Y3Sb2Te [P-3m1]
functional: MACE-MPA-0 (machine-learned potential)
softest optical mode frequency at q = 0 (negative if unstable): 74.78 cm^-1

Ga4AlInN6 [Cmmm, #65], +1.6% uniaxial strain along [001], other dimensions held
functional: PET-OMat-S (machine-learned potential)
softest optical mode frequency at q = 0 (negative if unstable): -139.6 cm^-1